Computed values

hcp Sn, started as hcp; WC; density of states within about 0.2 eV of the Fermi level: 0.515 states/eV per atom; mean Fermi velocity: 12.34 10⁵ m/s; energy relative to the P63/mmc structure: -18.31 meV/atom
rhombohedral As2 Mg1 Sn1 (R3m, #160), +1.5% uniaxial strain along [11-20], other dimensions held; r2SCAN+D3(BJ) (remark: doubtful); density of states within about 0.2 eV of the Fermi level: 0.038 states/eV per atom
cubic Ga1 Hg1 (P2₁3, #198); PBEsol; density of states within about 0.2 eV of the Fermi level: 0.443 states/eV per atom
trigonal S3 Se3 Sn2 V1 (P3m1, #156); revPBE; density of states within about 0.2 eV of the Fermi level: 0.366 states/eV per atom; spin polarisation near the Fermi level: 80.00 %; largest spin moment on one atom: 1.311 μB